Computed values

Q: What does PET-OMat-S (machine-learned potential) give for Al2CaS2Se2 [P-4, no. 81]?
A: The formation energy per atom is -1.3 eV per atom.

Task: estimate the GGA-PBEsol result for Ir7V [P-6m2, no. 187].
Answer: DOS near EF (about ±0.2 eV) 0.854 states/eV per atom, modulus of rigidity (Hill average) 176.7 GPa, Hill-averaged Young's modulus 457.3 GPa, elastic modulus C11 655.4 GPa, elastic modulus C12 222.5 GPa and elastic modulus C13 218.3 GPa

Task: estimate the PET-OMat-S (machine-learned potential) result for monoclinic fergusonite LuNbO4.
Answer: modulus of rigidity (Hill average) 59.27 GPa, Hill-averaged Young's modulus 156.8 GPa, Hill-averaged Poisson ratio 0.323, vL (polycrystal) 5.470 km/s, polycrystalline shear wave velocity 2.796 km/s and elastic-constant Debye temperature TD 406.0 K

Task: estimate the GGA-PBEsol result for Al4Cu2NiRh [Imma, no. 74].
Answer: bulk modulus 160 GPa